DFT-PBEsol gives hexagonal CaClHS (space group P6₃mc) (on the lattice of SrHSCl) a low-frequency dielectric constant of 7.1.
DFT-PBEsol gives monoclinic I₄K₂Sr (space group C2/m) a low-frequency dielectric constant of 6.5.
DFT-PBEsol gives rhombohedral AlAsSZn (space group R3m) (remark: doubtful) a low-frequency dielectric constant of 10.7.
DFT-PBEsol gives cubic AuIK₂ (space group Fm3̄m) a low-frequency dielectric constant of 8.9.
DFT-PBEsol gives trigonal Br₆LiRbTe (space group P312) a low-frequency dielectric constant of 8.7.
r²SCAN+D3(BJ) gives tetragonal CuLiNaPS₄ (space group I4̄) (+1.6% biaxial strain in the (001) plane) a low-frequency dielectric constant of 8.7.
DFT-PBEsol predicts that tetragonal Cu₂LaLuO₂Se₂ (space group P4mm) (-2.4% uniaxial strain along [100]) (remark: doubtful) has a low-frequency dielectric constant of 20.3.
DFT-PBEsol gives Rb2PdH6 (space group Fm-3m) (+0.8% uniaxial strain along [110]) a low-frequency dielectric constant of 5.9.
DFT-PBEsol gives monoclinic ordered In₂Si₁.₅Ge₀.₅O₇ (space group Pm) a low-frequency dielectric constant of 11.7.
DFT-r2SCAN predicts that hexagonal BaCdOSe (space group P6₃mc) (+1.5% biaxial strain in the (0001) plane, other dimensions held) has a low-frequency dielectric constant of 11.8.
DFT-PBEsol gives trigonal CdS₄Se₂Zn₅ (space group P3m1) (+2.25% shear strain between [0001] and [11-20]) a low-frequency dielectric constant of 9.6.
DFT-PBEsol gives orthorhombic ordered Mg₀.₈Zn₀.₂S₀.₄Se₀.₆ (space group Imm2) (+0.75% biaxial strain in the (001) plane) a low-frequency dielectric constant of 7.6.
DFT-PBEsol predicts that rhombohedral Cl₆CsInNa₂ (space group R3) has a low-frequency dielectric constant of 7.5.
DFT-PBEsol gives trigonal BaO₆WZr (space group P312) a low-frequency dielectric constant of 18.3.
DFT-PBEsol predicts that monoclinic ordered Mg₀.₂₅Zn₀.₂₅Cd₀.₅S₀.₇₅Se₀.₂₅ (space group Cm) has a low-frequency dielectric constant of 9.0.
DFT-PBEsol gives monoclinic CaCsRbSe₄Th (space group P2/m) a low-frequency dielectric constant of 11.3.
DFT-PBEsol predicts that rhombohedral Cl₆InScTl₂ (space group R3) (-1.5% uniaxial strain along [1-100]) has a low-frequency dielectric constant of 14.2.
DFT-PBEsol predicts that tetragonal GaPt₂SbZr₂ (space group I4̄2d) (remark: doubtful) has a low-frequency dielectric constant of 21.6.
DFT-r2SCAN predicts that Ba5SSe4 (space group Immm) (+1.6% uniaxial strain along [010]) has a low-frequency dielectric constant of 13.2.
r²SCAN+D4 predicts that hexagonal AgF₂Li (space group P6₃/mmc) has a low-frequency dielectric constant of 11.3.
DFT-PBEsol predicts that orthorhombic ordered Hf₀.₅Zr₀.₂₅Ti₀.₂₅O₂ (space group Cmm2) (+2.4% biaxial strain in the (001) plane) has a low-frequency dielectric constant of 142.9.
DFT-PBEsol gives trigonal BrH₃Sr₂ (space group P3̄m1) a low-frequency dielectric constant of 10.9.
r²SCAN+D3(BJ) predicts that SiO2 (space group I-42d) has a low-frequency dielectric constant of 3.8. In experiments on SiO2 (amorphous, fused quartz), the static permittivity is 3.78 (at 1 kHz).
DFT-PBEsol predicts that monoclinic ordered Cs₀.₅Rb₀.₅KAuSb (space group Pm) (-1.5% biaxial strain in the (001) plane) (remark: doubtful) has a low-frequency dielectric constant of 13.6.
DFT-r2SCAN gives tetragonal Be₂CuInTe₄ (space group I4̄2m) a low-frequency dielectric constant of 10.6.
DFT-PBEsol gives trigonal BaCa₂P₂ (space group P3̄m1) a low-frequency dielectric constant of 16.1.
r²SCAN+D4 gives hexagonal CCsFO₃Sr (space group P6̄m2) a low-frequency dielectric constant of 6.5.
DFT-PBEsol gives monoclinic ordered Sr₁.₅Ca₀.₅Si₀.₅Ge₀.₅O₄ (space group C2) a low-frequency dielectric constant of 9.6.
DFT-PBEsol predicts that Mg3ZnSi2O8 (space group R-3m) has a low-frequency dielectric constant of 9.1.
DFT-r2SCAN gives monoclinic BrClILi₃ (space group Cc) (+0.75% biaxial strain in the (100) plane) a low-frequency dielectric constant of 4.9.
DFT-r2SCAN predicts that tetragonal Be₄CsP₃ (space group P4/mmm) (+2% uniaxial strain along [100], other dimensions held) (remark: doubtful) has a low-frequency dielectric constant of 16.4.
DFT-PBEsol predicts that Sr2AlTaO6 (space group R-3) has a low-frequency dielectric constant of 25.5. As measured, Sr2AlTaO6 (Fm-3m) has a static permittivity of 12.